First-principles data

Formula; Space group; Case; Method; Remark; Highest thermodynamically stable charge state [e]; Lowest thermodynamically stable charge state [e]
ordered Mg0.125Zn0.875Se; F-43m, #216; zirconium at the zinc position (Zr(Zn)), ordered compound, not a random alloy, Wyckoff site 4b, 4 × Se at d_avg = 2.47 Å; HSE06; a further charge may be stable; 2; 0.00
rhombohedral Bi2Se3; R-3m, #166; oxygen at an interstitial site (O(i)); HSE06; "a lower state may be missing; a further charge may be stable; a charge may not be stable; this method missed its lab check"; 0.00; -2
ordered Ga0.25Al0.75P; P-43m, #215; copper at the gallium position (Cu(Ga)), chemically ordered alloy; DD-RSH-CAM; this method missed its lab check; 0.00; -2
tetragonal ZrO2; -; gadolinium at the zirconium position (Gd(Zr)); r2SCAN with HSE06 band edges; this method missed its lab check; 1; -1
ordered AlSb0.75As0.25; P-43m, #215; chlorine at the arsenic position (Cl(As)), chemically ordered alloy; HSE06; -; 2; 0.00
ordered GeSe0.75S0.25; P-1, #2; iodine at the sulfur position (I(S)), chemically ordered alloy; DD-RSH-CAM; "a further charge may be stable; this method missed its lab check"; 1; 0.00